adsorbed H2S on bare amorphous HfO2, coverage 0.84 per nm², intact | HSE06-D3//r2SCAN+rVV10 (remark: not checked against measurements; one small patch, and a learned potential made the glass; at best metastable, as a reacted form is lower in r2SCAN+rVV10) | adsorption energy (negative if bound): -1.15 eV
the reaction SiH3SiH2* → SiH3* + SiH2* on Ni/Si-terminated NiSi(111) | harmonic transition-state theory on rev-vdW-DF2 (remark: this method missed its lab check on barriers; the saddle has no imaginary mode on a rigid slab; an earlier saddle may be higher) | log10 of the forward rate constant in s⁻¹ (200 °C): 10.5 | log10 of the forward rate constant in s⁻¹ (300 °C): 10.7 | log10 of the forward rate constant in s⁻¹ (400 °C): 10.8 | log10 of the backward rate constant in s⁻¹ (300 °C, per site at unit coverages): 6.0
gaseous Zn(OH)2, name: dihydroxozinc | binary-encounter-Bethe (BEB) theory on Hartree-Fock orbitals with an ωB97M-V threshold (remark: not checked against measurements) | electron-impact ionization rate coefficient (Maxwellian electrons, kT = 2 eV): 8.6e-17 m³/s | electron-impact ionization rate coefficient (Maxwellian electrons, kT = 3 eV): 8.5e-16 m³/s | electron-impact ionization rate coefficient (Maxwellian electrons, kT = 5 eV): 6.3e-15 m³/s | electron-impact ionization rate coefficient (Maxwellian electrons, kT = 10 eV): 3.6e-14 m³/s
oxidative attack of ClO⁻ on the Si–Si bond of the Si(SiH3)F2–SiH3 cluster model of Si in water, 3 further explicit waters, etchant at 1 mol/L, multistep oxidation | LC-ωPBE-D3(BJ)/SMD//B3LYP-D4 (remark: this method missed its lab check; the change with temperature is unreliable; rough, as its top isn't a saddle) | log10 of the Eyring rate per bond in s⁻¹ (80 °C, 1 mol/L of etchant): 5.0
amorphous InGaZnO4 of low density (4.75 g/cm³), Ga atom (neighbours O at 1.83, 1.89 and 1.90 Å; H at 1.55 Å; nearest metal Zn at 3.06 Å; 1.55 Å from the defect) at interstitial H (charge -1; as H on metal; nearest metals Ga at 1.6 Å, In at 2.9 Å, Zn at 2.9 Å, In at 3.1 Å and Zn at 3.1 Å) | LAK ΔSCF on r2SCAN geometries (remark: not checked against measurements; a learned potential made the glass; the structure isn't a minimum in HSE06; usually not the lowest form at this charge; includes a lasting rearrangement of the glass; without the cell's charged background, about 0.2 eV higher per unit of positive charge) | core-level Ga 2p binding-energy shift (relative to its element's mean in the defect-free film): -0.22 eV
PO* on Si-terminated CoSi2(111) | rev-vdW-DF2 | net Bader charge on the adsorbate: -1.02 e | work function change on adsorption (one adsorbate per 1.12 nm²): 0.11 eV | highest harmonic wavenumber of the adsorbate: 678 cm-1
gas-phase reaction MoO2Br2 + cyclo[NHSiH2NHSiH2] → MoO2(NHSiH2NHSiH2Br)Br, second reactant: a molecular model of a silazane ring of two Si; surface modeled: silicon nitride | ωB97M-V//ωB97X-D3(BJ) (remark: not checked against measurements; a structure keeps a stray imaginary mode) | activation enthalpy at 298 K (from separated reactants, singlet path): -5.0 kJ/mol
Al adatom on the Al-terminated (001) surface of Os2Al3-type Ru2Al3, ideal cut, lowest-energy termination | RPBE (remark: the same calculation in r2SCAN missed its lab check on pure metals' adatoms; uses lower magnetic states in which it wasn't relaxed) | migration barrier: 0.19 eV | activation energy of diffusion, formation plus migration (stoichiometric crystal at 300 °C): 1.97 eV
gas-phase dissociative electron attachment e⁻ + Si(nBu)Cl2 → SiCl2⁻ + nBu | r2SCAN-D4//ωB97X-D3(BJ) (remark: not checked against measurements) | thermochemical threshold energy at 0 K: 0.66 eV
Ru(10-15) with adsorbed cyclo-CH2CH2CH2CH2CH2CH2 | detailed balance with unit sticking on optB88-vdW//rev-vdW-DF2 (remark: the same calculation in rev-vdW-DF2 missed its lab check on binding energies) | log10 of the desorption rate constant in s⁻¹ (200 °C): 6.2 | log10 of the desorption rate constant in s⁻¹ (300 °C): 7.8 | log10 of the desorption rate constant in s⁻¹ (400 °C): 8.9
amorphous multicomponent oxide with In, Ga and Zn cations in a mole ratio of 1:3:2, Zn atom (neighbours O at 1.90, 1.94, 2.02, 2.30 and 2.39 Å; nearest metal In at 2.80 Å; 2.41 Å from the defect) at an O vacancy (charge +2; the missing O was bonded to 1 In, 1 Ga and 1 Zn; nearest metals In at 2.4 Å, Zn at 2.4 Å, Ga at 3.2 Å, Ga at 3.3 Å and In at 3.4 Å) | HSE06 on r2SCAN geometries (remark: such values missed their lab check; a learned potential made the glass; includes a lasting rearrangement of the glass) | quadrupole coupling C_Q of ⁶⁷Zn: 43.3 MHz | field-gradient asymmetry η: 0.71
SiHI* on Si-terminated Mo5Si3(110) | optB88-vdW//rev-vdW-DF2 (remark: the same calculation in rev-vdW-DF2 missed its lab check) | formation energy (against SiH4(g), HI(g) and H2(g)): -1.85 eV
amorphous multicomponent oxide with In, Ga and Zn cations in a mole ratio of 2:2:1, O atom (bonded to 2 Ga and 1 Zn at 1.86 to 1.97 Å), defect-free, quenched sample 6 | r2SCAN with semicore states (remark: such values missed their lab check; a learned potential made the glass) | quadrupole coupling C_Q of ¹⁷O: 5.20 MHz
HF-covered Si(111):H (one H atop each top-layer Si atom, 0.9 adsorbed HF per nm²), 1.15 nm² cell | r2SCAN+rVV10 (remark: a rebuilt layer, which a real surface needn't reach; from a provisional projection) | mean H-Si ICOHP (added H bonded to 1 Si): -5.90 eV | mean H-Si bond order ICOBI (added H bonded to 1 Si): 0.86
(101)-oriented α-cristobalite SiO2 with 4.9 single surface silanol groups per square nanometer, etch step (*O)3Si(NH2) + H2O(g) → (*O)3Si(OH) + NH3(g) (H2O replacing NH2), 1.63 nm² cell | HSE06-D3(BJ)//r2SCAN+rVV10 with a CCSD(T) cluster correction (remark: r2SCAN+rVV10 missed its lab check on barriers) | activation barrier (from the adsorbed state): 1.65 eV | transition-state energy (relative to the separated reactants): 0.97 eV | reverse barrier (from the adsorbed products): 1.52 eV
amorphous multicomponent oxide with In, Ga and Zn cations in a mole ratio of 1:4:1, Ga atom (neighbours O at 1.83, 1.88 and 1.95 Å; nearest metal Zn at 3.04 Å; 1.77 Å from the defect) with the most spin in its sphere at an O vacancy (charge +1; the missing O was bonded to 3 Ga; nearest metals Ga at 1.8 Å, Ga at 2.4 Å, Ga at 2.8 Å, Ga at 2.9 Å and Ga at 3.1 Å) | r2SCAN (remark: not checked against measurements; a learned potential made the glass; this method's Ga and In couplings were 30 to 70% too small in two measured radicals; the isotropic part lacks core polarization; this form is never the stable one in HSE06) | isotropic ⁶⁹Ga hyperfine coupling: 3041 MHz | principal ⁶⁹Ga hyperfine value (smallest in size): 2960 MHz | principal ⁶⁹Ga hyperfine value (middle in size): 2961 MHz | principal ⁶⁹Ga hyperfine value (largest in size): 3203 MHz
SrTiO3 perovskite with 2 Ga on Ti sites and 1 oxygen vacancy per 8 f.u., lowest arrangement found, stress-free, space group Pmm2, pseudocubic axes a ≤ b ≤ c | LDA (remark: not checked against measurements) | lattice constant a: 3.834 Å | lattice constant b: 3.853 Å | lattice constant c: 3.854 Å | volume per formula unit: 56.95 Å³ | mean bond angle at the anions that join octahedra: 170.6 degrees
O interstitial in amorphous In-Ga-Zn-O (In:Ga:Zn = 10:1:1), at a site where it rests at charge 0 as a peroxide ion, with O bonded to In at 2.24 Å, Ga at 2.26 Å, In at 2.27 Å, and O bonded to In at 2.14 Å, In at 2.29 Å | HSE06 (relaxed in HSE06) (remark: a learned potential made the glass; not checked against measurements, and a related check on crystals missed; the RPA puts such levels lower in energy; one site in one model) | transition level below conduction band (0/-2): 0.51 eV
the reaction CH3NCH* → CH3N* + CH* on Al/Ni-terminated NiAl(110) | harmonic transition-state theory on r2SCAN+rVV10//rev-vdW-DF2 (remark: the same calculation in rev-vdW-DF2 missed its lab check on barriers) | log10 of the forward rate constant in s⁻¹ (200 °C): 2.2 | log10 of the forward rate constant in s⁻¹ (300 °C): 4.1 | log10 of the forward rate constant in s⁻¹ (400 °C): 5.5 | log10 of the backward rate constant in s⁻¹ (300 °C, per site at unit coverages): 2.0
Cu(hfac)2 adsorbed on Cu(111), hfac: hexafluoroacetylacetonate | RPBE//rev-vdW-DF2 (remark: the same calculation in rev-vdW-DF2 missed its lab check) | adsorption energy (negative if bound): 0.42 eV | formation energy (against Cu(s), H2O(g), CH4(g), HF(g) and H2(g)): 24.07 eV
Mo(110)-(2×1)-O (θ = 1/2, 3-fold hollow sites), C atom (bonded to 2 H, O and C) of intact adsorbed EtOH, coverage 0.89 per nm² | r2SCAN+rVV10 | bond length C-H: 1.09 Å | bond length C-O: 1.47 Å | bond length C-C: 1.50 Å | height above the adsorbate-free surface's top heavy atom: 2.0 Å
Pca2₁ Hf0.5Zr0.5O2 with Al on 3.12% and Ta on 3.12% of the cation sites, stress-free, one quasi-random Hf15Zr15AlTaO64 cell, uniform polarization reversal with oxygen crossing the cation planes, through Pbcm | LDA (remark: not checked against measurements) | switching barrier: 143.5 meV per formula unit | energy of the reversed state relative to the start, with the dopants left in place: -1.0 meV per formula unit | spontaneous polarization (half the charge switched along c): 69.4 μC/cm²
gaseous [AlH3]2, name: aluminium trihydride dimer | binary-encounter-Bethe (BEB) theory on Hartree-Fock orbitals with an ωB97M-V threshold (remark: not checked against measurements) | electron-impact ionization rate coefficient (Maxwellian electrons, kT = 2 eV): 1.8e-16 m³/s | electron-impact ionization rate coefficient (Maxwellian electrons, kT = 3 eV): 1.8e-15 m³/s | electron-impact ionization rate coefficient (Maxwellian electrons, kT = 5 eV): 1.3e-14 m³/s | electron-impact ionization rate coefficient (Maxwellian electrons, kT = 10 eV): 6.7e-14 m³/s
single Cu adatom on Ta(110) with both in-plane lattice constants reduced by 1.5% | PBEsol (remark: the same calculation in r2SCAN+rVV10 missed its lab check on metal adatoms) | adsorption energy from the free atom (negative if bound): -4.004 eV
hydroxylated α-Al2O3(1-102), with 4.1 terminal OH and 4.1 bridging OH per nm², recoil ejection of OH from the surface, kick along the outward normal to the group OH as a whole, which has 1 O-Al bond to the surface and whose O lies 0.75 Å below the highest atom, 1.22 nm² cell at 0 K | r2SCAN+rVV10 on r2SCAN geometries (remark: not checked against measurements) | frozen-atom removal energy (to take neutral OH far away with every atom frozen): 6.26 eV
gas-phase reaction SiMe3(NHSiMe3) + H2O → SiMe2(NHSiMe3)(OH) + CH4 | PBE0-D3(BJ) | reaction enthalpy at 298 K: -104.6 kJ/mol | reaction entropy at 298 K and 1 bar: -7 J/(mol K)
gas-phase dissociative electron capture by [HfF4(py)] producing [HfF4]⁻ and neutral pyridine, py: pyridine | B2GP-PLYP-D3(BJ)//ωB97X-D3(BJ) (remark: not checked against measurements) | thermochemical threshold energy at 0 K: 0.80 eV
the gas-phase dissociation CFBr3⁻ → CFBr2⁻ + Br | ωB97M-V//ωB97X-D3(BJ) (remark: not checked against measurements) | dissociation energy at 0 K: 1.46 eV
cleavage of the Si–Si bond in the Si cluster model Si(SiH3)2F-SiH3 by aqueous HF2⁻, 3 further explicit waters, etchant at 1 mol/L, associative path | DLPNO-CCSD(T)/CBS//B3LYP-D4 plus ωB97M-V/SMD solvation (remark: this method missed its lab check) | Gibbs energy of the reactant complex relative to the separated reactants (25 °C): 19.8 kJ/mol | Gibbs energy of the intermediate relative to the separated reactants (adduct, 25 °C): 25.1 kJ/mol | Gibbs energy of the second transition state relative to the separated reactants (Si-F forms, Si-Si breaks and 2 H transfers, 25 °C): 91.2 kJ/mol | Gibbs energy of the product complex relative to the separated reactants (25 °C): -96.3 kJ/mol
orthorhombic GeSe, ruthenium atom occupying a germanium lattice site, with the pure elements as reservoirs | r2SCAN+rVV10 with HSE06 band edges (remark: not checked against measurements) | formation energy with Fermi level in mid gap: 1.01 eV | most stable charge with Fermi level in mid gap: 0.00 e
Bi-doped Si3Ge (P-4m2, 2.08% of Si sites substituted, 7.5×10²⁰ cm⁻³), ordered alloy, periodic array of neutral dopants, site beside 2 Si and 2 Ge, at the undoped r2SCAN lattice, site symmetry mm2, no spin-orbit coupling | LAK on r2SCAN geometries (remark: not checked against measurements; another form is close in energy, and other methods may prefer it) | Fermi level above the conduction band edge (undoped host with as many electrons in rigid bands): 0.365 eV | density of states at the Fermi level (undoped host with as many electrons in rigid bands): 4.4e+21 per eV per cm³
near-interface N vacancy in Si4O5N2/Si(001), 0.6 Å into the Si from interface 1, at a site bonded to 3 Si | HSE06 (remark: one site in one model; the carrier is trapped on other atoms nearby; this method missed its lab check) | vertical level above valence band of Si (charge 0 to -1): 0.77 eV | relaxation energy after the vertical transition (charge 0 to -1): 0.34 eV | vertical level above valence band of Si (charge -1 to 0): 0.15 eV | relaxation energy after the vertical transition (charge -1 to 0): 0.28 eV | mass-weighted displacement ΔQ between the charge states (0/-1): 2.0 amu^½ Å